Computed values

At the r²SCAN+D3(BJ) level, Nb₂PdSe₆ in C2/m shows a volumetric mass density of 6.473 g cm⁻³, a mean nearest-neighbour distance of 2.546 Å, a lattice parameter along the a axis of 13.36 Å, a unit-cell parameter b of 3.539 Å, a c lattice constant of 8.619 Å and a β angle of the conventional unit cell of 105.3 deg.